DFT results

Calculations on MoGe (No. 198) (+2% biaxial strain in the (001) plane, other dimensions held) with MACE-MPA-0 (machine-learned potential) yield an E_strain of 13.84 meV per atom and a mean in-plane normal stress in the tension-positive convention of 6.873 GPa.
Calculations on ordered Ge0.1Si0.9 (No. 44) (+6.75% shear strain between [100] and [001]) with GGA-PBEsol yield an E_strain of 21.09 meV per atom and a shearing stress of 4.855 GPa.